compound	symmetry	case	method	remark	formation energy [eV]
ordered PbHf$_{0.5}$Ti$_{0.5}$O$_3$	P4mm, No. 99	neutral interstitial O, 30-atom cell, from the pure elements	MACE-MPA-0 (machine-learned potential)	-	1.17
Li3Au	Fm-3m	neutral Li vacancy (next to 4 Au and 4 Li), 32-atom cell, Au-rich	PBE+D3	doubtful: it includes the strain energy of another functional's geometry	0.10
Nb$_6$PbSn	Pm-3, No. 200	neutral Nb antisite on the Sn site, 32-atom cell, from the pure elements	PBE	-	0.17
NbWTi₂O₈	Pm, no. 6	neutral V_Ti defect (site 1 of 2), pure-element reservoirs, 24-atom supercell	PBEsol	doubtful: it includes the strain energy of another functional's geometry	5.47